Calculated properties

## Ga2NAs in No. 160
mBEEF results
density of states N(E) averaged over approximately EF ± 0.2 eV: 0.118 states/eV per atom